First-principles data

The (Va_O–Ca_Hf) defect complex in monoclinic HfO2 [P21/c] (charge +1, spin 1/2, on the O site with 3 Hf at a mean 2.08 Å, about C1 symmetry, nucleus: O with 4 Hf at 2.14 to 2.24 Å, 2.71 Å from the atom with the most spin) was studied in HSE06 hybrid DFT (remark: this charge is never the stable one), where its isotropic ¹⁷O hyperfine coupling a equals -4.39 MHz, its axial ¹⁷O hyperfine coupling b (A∥ = a + 2b) equals -3.96 MHz, its quadrupole coupling eQVzz/h of ¹⁷O equals -0.82 MHz, its field-gradient asymmetry η equals 0.73, its net spin on the atom (in its Voronoi cell) equals 0.020 electrons and its net s spin on the atom (in its PAW sphere) equals 0.001 electrons. Within r²SCAN on HSE06 geometries, Cr on Sn's site in rutile SnO2 [P42/mnm] (charge -1, spin 3/2, about D2h symmetry, nucleus: O with 1 Cr at 2.02 Å and 2 Sn at 2.04 Å, 2.02 Å from the atom with the most spin, mean of 2 alike) (remark: in a test radical the isotropic part was over 25% off the all-electron value) is found to have an isotropic ¹⁷O hyperfine coupling a of 2.02 MHz and an axial ¹⁷O hyperfine coupling b (A∥ = a + 2b) of -0.92 MHz.